Calculated properties

When Mo2CoB2 [Immm] is calculated with DFT-PBEsol, the mean density of states in a window of roughly ±0.2 eV centred on EF is 0.527 states/eV per atom, the unscreened plasma energy averaged over polarisation directions is 4.101 eV and the directionally averaged resistivity–mean free path product is 10.89 10⁻¹⁶ Ω m². When CsNa2RhCl6 [R-3] (4 GPa) is calculated with PET-MAD-S 1.6 (machine-learned potential), the V/N is 25.0 Å³/atom. When Pt4P3N5 [R3] is calculated with DFT-PBEsol, the transverse wave speed cT in a polycrystalline solid is 3.380 km s⁻¹ and the Debye temperature from elastic constants is 495.3 K. We ran PET-MAD-S 1.6 (machine-learned potential) on Zr2MoN [Immm] and found that its GH is 45.84 GPa, its polycrystalline Young's modulus (Hill) is 124.3 GPa, its VRH Poisson's ratio is 0.355, its longitudinal wave velocity of the polycrystalline aggregate is 5.259 km s⁻¹, its transverse wave speed cT in a polycrystalline solid is 2.490 km s⁻¹ and its Debye temperature from elastic constants is 328.2 K. When MnCoF6 [R-3] is calculated with DFT-PBEsol (remark: not the ground state; without LO-TO splitting), the highest-frequency Γ mode without LO–TO splitting is 556 cm⁻¹. We ran r2SCAN+D3(BJ)-ATM on In7As2Bi5 [R3m] and found that its ΔEf is -0.10 eV per atom. We ran vdW-DF-C09 on Ti3Mg2 [R-3m] and found that its V/N is 18.3 Å³/atom. When IrRh3 [P4/mmm] is calculated with PET-OMat-S (machine-learned potential), the ΔEf is -0.01 eV per atom.